Calculated properties

1. Cl$_6$CrCs$_2$K (Fm-3m): r²SCAN+U (remark: the magnetic order is undecided) maximum atomic magnetic moment μ$_{max}$ 2.74 μB, magnetization 0.00 T, ferromagnetic stabilization energy relative to the lowest competing magnetic order 0.0 meV per magnetic atom
2. K4ScCr2F12 (Fdd2): r²SCAN+U maximum atomic magnetic moment μ$_{max}$ 3.09 μB, magnetization 0.00 T, ferromagnetic stabilization energy relative to the lowest competing magnetic order -6.4 meV per magnetic atom
3. CuFe$_2$Na$_3$O$_6$ (C2/m): r²SCAN+U maximum atomic magnetic moment μ$_{max}$ 4.00 μB, magnetization 0.00 T, ferromagnetic stabilization energy relative to the lowest competing magnetic order -6 meV per magnetic atom
4. Cl$_3$TiTl (P-1): r²SCAN+U maximum atomic magnetic moment μ$_{max}$ 1.50 μB, magnetization 0.00 T, ferromagnetic stabilization energy relative to the lowest competing magnetic order -85 meV per magnetic atom
5. Mn$_3$NiO$_{12}$Y$_4$ (P-1): r²SCAN+U maximum atomic magnetic moment μ$_{max}$ 3.34 μB, magnetization 0.68 T, ferromagnetic stabilization energy relative to the lowest competing magnetic order 9 meV per magnetic atom
6. Cr3V2O10 (C2/m): r²SCAN+U maximum atomic magnetic moment μ$_{max}$ 2.21 μB, magnetization 0.64 T, absolute DOS spin polarization at E$_F$ 100 %, ferromagnetic stabilization energy relative to the lowest competing magnetic order 27.3 meV per magnetic atom
7. FeAlSb2O8 (P2/m): DFT-HSE06 maximum atomic magnetic moment μ$_{max}$ 4.06 μB, magnetization 0.00 T, ferromagnetic stabilization energy relative to the lowest competing magnetic order -8 meV per magnetic atom
8. KCuZnF6 (R-3m): DFT-r2SCAN maximum atomic magnetic moment μ$_{max}$ 1.17 μB, magnetization 0.00 T, ferromagnetic stabilization energy relative to the lowest competing magnetic order -48 meV per magnetic atom